Computed values

Calculations on an ordered monolayer of the alcohol C4H10O (R-OH → RO* + H*, R = butyl, H* on a surface anion) on pristine (0001) face of the α polymorph of Al2O3 (packing density 5.11 molecules/nm², 1 per supercell) with optB88-vdW on rev-vdW-DF2 geometries (remark: this kind of calculation missed its lab check; such changes were mostly too negative) yield a work function change upon coating (vacuum level shift, no band bending) of 1.32 eV.

Calculations on an ordered monolayer of the sulfonic acid C10H5F17O3S (R-SO3H → RSO3* + H*, R = 1H,1H,2H,2H-perfluorodecyl, H* on a surface anion) on bare m-HfO2(-111) surface (packing density 2.29 molecules/nm², 1 per supercell) with r²SCAN+rVV10 on rev-vdW-DF2 geometries (remark: this kind of calculation missed its lab check; such changes were mostly too negative) yield a work function change upon coating (vacuum level shift, no band bending) of -0.33 eV.

With BEEF-vdW on rev-vdW-DF2 geometries, we obtain for an ordered monolayer of the carboxylic acid C13H26O2 (R-COOH → RCOO* + ½ H2, R = dodecyl) on pristine (0001) facet of Ru (packing density 5.29 molecules/nm², 1 per supercell) (remark: this kind of calculation missed its lab check; such changes were mostly too negative) a ΔWF upon coating of -1.69 eV.

With r²SCAN+rVV10 on rev-vdW-DF2 geometries, we obtain for an ordered monolayer of the phosphonic acid C12H27O3P (R-PO(OH)2 → RPO3H* + ½ H2, R = dodecyl) on pristine (100) facet of Cu (packing density 3.94 molecules/nm², 1 per supercell) (remark: this kind of calculation missed its lab check; such changes were mostly too negative) a ΔWF upon coating of -1.43 eV.

Calculations on an ordered monolayer of the phosphonic acid C8H19O3P (R-PO(OH)2 → RPO3H* + ½ H2, R = octyl) on pristine (110) facet of W (packing density 4.72 molecules/nm², 1 per supercell) with r²SCAN+rVV10 on rev-vdW-DF2 geometries (remark: this kind of calculation missed its lab check; such changes were mostly too negative) yield a ΔWF upon coating of -3.25 eV.

With r²SCAN+rVV10 on rev-vdW-DF2 geometries, we obtain for an ordered monolayer of the alcohol C18H38O (R-OH → RO* + ½ H2, R = octadecyl) on pristine (110) facet of Mo (packing density 4.77 molecules/nm², 1 per supercell) (remark: this kind of calculation missed its lab check; such changes were mostly too negative) a ΔWF upon coating of -2.21 eV.

With optB88-vdW on rev-vdW-DF2 geometries, we obtain for an ordered monolayer of the carboxylic acid C19H38O2 (R-COOH → RCOO* + H*, R = octadecyl, H* on a surface anion) on bare m-WO3(001) surface (packing density 3.69 molecules/nm², 2 per supercell) (remark: this kind of calculation missed its lab check; such changes were mostly too negative; protons moved, so the layer isn't quite the equation's product) a work function change upon coating (vacuum level shift, no band bending) of -1.92 eV.

With optB88-vdW on rev-vdW-DF2 geometries, we obtain for an ordered monolayer of the carboxylic acid C9H18O2 (R-COOH → RCOO* + ½ H2, R = octyl) on bare TiN(100) (4.48 molecules per nm², 2 per cell) (remark: this kind of calculation missed its lab check; such changes were mostly too negative; noisy by about 0.05 eV) a ΔWF upon coating of 0.15 eV.

With r²SCAN+rVV10 on rev-vdW-DF2 geometries, we obtain for an ordered monolayer of the carboxylic acid C3H6O2 (R-COOH → RCOO* + ½ H2, R = ethyl) on pristine (0001) facet of Co (packing density 3.81 molecules/nm², 1 per supercell) (remark: this kind of calculation missed its lab check; such changes were mostly too negative) a ΔWF upon coating of -1.50 eV.

Calculations on an ordered monolayer of the amine C4H11N (R-NH2 → RNH2*, R = butyl) on clean (101) facet of anatase-phase TiO2 (packing density 5.17 molecules/nm², 2 per supercell) with rev-vdW-DF2 (remark: this kind of calculation missed its lab check; such changes were mostly too negative) yield a work function change upon coating (vacuum level shift, no band bending) of -2.91 eV.